DFT results

- monoclinic ZrO2, chlorine–lanthanum complex (Cl_O–La_Zr), charge +2, on the O site with 3 Zr at 2.05 to 2.16 Å: r2SCAN (remark: such values missed their lab check) initial-state O 1s binding-energy shift from the perfect crystal (one atom 4.3 Å from the defect's centre) 0.56 eV, initial-state O 1s binding-energy shift from the perfect crystal (one atom 4.9 Å from the defect's centre, the lower in value of 2 sorts there) 0.58 eV, initial-state O 1s binding-energy shift from the perfect crystal (one atom 4.9 Å from the defect's centre, the higher in value of 2 sorts there) 0.79 eV
- HfZrO4 (Pc), tantalum–hydrogen complex (Ta_Hf–H_i), polar orthorhombic phase, Hf and Zr in alternate (001) planes, charge 0: r2SCAN (remark: such values missed their lab check) initial-state O 1s binding-energy shift from the perfect crystal (one atom 1.9 Å from the defect's centre, the 3rd highest in value of 3 sorts there) 0.03 eV, initial-state O 1s binding-energy shift from the perfect crystal (one atom 1.9 Å from the defect's centre, the 2nd highest in value of 3 sorts there) 0.34 eV, initial-state O 1s binding-energy shift from the perfect crystal (one atom 1.9 Å from the defect's centre, the highest in value of 3 sorts there) 0.51 eV, initial-state O 1s binding-energy shift from the perfect crystal (one atom 2.0 Å from the defect's centre) 0.22 eV, initial-state O 1s binding-energy shift from the perfect crystal (one atom 2.8 Å from the defect's centre) 0.14 eV, initial-state O 1s binding-energy shift from the perfect crystal (one atom 2.9 Å from the defect's centre, the lower in value of 2 sorts there) -0.11 eV